First-principles data

Calculations on the reaction O-H* + SiMe4 → O-SiMe3* + CH4 (first ligand exchange) on (101)-oriented alpha-cristobalite SiO2 with a silanol number of 4.9 OH/nm2 (all single silanols) (periodic cell with a 1.63 nm² cross section) with r²SCAN+rVV10 (remark: not checked against measurements) yield an adsorption energy before reaction (negative if bound) of -0.43 eV, a reaction energy (from the separated reactants to the separated products) of -1.58 eV, a reaction energy (from the separated reactants to the adsorbed products, before desorption) of -1.78 eV and a desorption energy of the gaseous product of 0.20 eV.